Simulation summary

Crystal  Space group  System  Functional  Remark  Result
In$_5$As$_2$Sb$_3$  C2/m, monoclinic  neutral Sb$_{\mathrm{In}}$ (site 1 of 3), 30-atom supercell, referenced to the pure elements  hybrid DFT (HSE06)  doubtful: it includes the strain energy of another functional's geometry  formation energy 0.31 eV
CdNa$_2$GeO$_4$  I$\bar{4}$, tetragonal  neutral Ge$_{\mathrm{Cd}}$, 40-atom supercell, referenced to the pure elements  DFT-LDA  doubtful: it includes the strain energy of another functional's geometry  formation energy 0.60 eV
InCuPd$_4$  C2/m, monoclinic  (010)-oriented surface, 7.6 Å thick film  DFT (r2SCAN)  doubtful  DOS near E$_F$ (about ±0.2 eV) 0.533 states/eV per atom
orthorhombic KCN  Pmmn, orthorhombic  (001)-oriented surface, 10.5 Å thick film  r2SCAN+rVV10  -  ionization potential (IP) 6.65 eV